With r2SCAN meta-GGA, we obtain for tellurium dioxide in #62 a ΔH_f of -0.93 eV/atom. Experiment gives TeO2 (P41212) a formation enthalpy of -77.3 kcal/mol (298 K).
Calculations on magnesium tetraborate in #31 with r2SCAN meta-GGA yield a r2SCAN high-frequency relative permittivity of 2.81.
Calculations on the lanthanum iron aluminum oxide La₂FeAlO₆ in #148 with r2SCAN+U yield a computed band gap of 2.67 eV.
With r2SCAN meta-GGA, we obtain for the potassium iridium tin antimonide KIr₂SnSb in #129 a bulk elastic modulus of 38 GPa.
With HSE06 hybrid DFT, we obtain for GdI2 in P2/c a computed band gap of 0.00 eV.
With evGW0, we obtain for barium selenate in #63 a computed band gap of 7.73 eV.
Calculations on MnFeGaO4 in Imma (transition: Curie) with PBE+U linear response yield a Weiss temperature from linear-response exchange parameters of -915 K and a linear-response magnon bandwidth W of 94 meV.
With DFT (PBE), we obtain for the magnesium iridium phosphide Mg₂IrP in #194 a total magnetic moment per atom of 0.00 μB/atom.
With DD-r2SCANH with spin-orbit coupling, we obtain for Ba2MgCl6 in Fm-3m a computed band gap of 6.98 eV.
With r2SCAN+rVV10, we obtain for Fr₂TeAt₆ in #225 a volume per atom of 48.0 Å3/atom.
Calculations on Ge₂H₃Cl₂ in #146 with r2SCAN+D4 yield a ΔH_f of -0.34 eV/atom.
With DFT (PBE), we obtain for CrV(BO₃)₂ in #148 a volume per atom of 9.0 Å3/atom.
With HSE06 hybrid DFT, we obtain for PtSeS in #156 a computed band gap of 0.55 eV.
With r2SCAN meta-GGA, we obtain for the Lu-Hf-Ir-Sn compound LuHf₂Ir₃Sn₃ in #119 a computed band gap of 0.00 eV.
With r2SCAN meta-GGA, we obtain for K2AuIn in Cmcm a volume per atom of 36.7 Å3/atom.
Calculations on 6H-rubidium manganese trichloride with r2SCAN+U+rVV10 yield a ΔH_f of -1.93 eV/atom. Experiment gives RbMnCl3 (P63/mmc) a formation enthalpy of -224.7 kcal/mol (hexagonal, hexagonal BaTiO3 type, 298 K, solution calorimetry).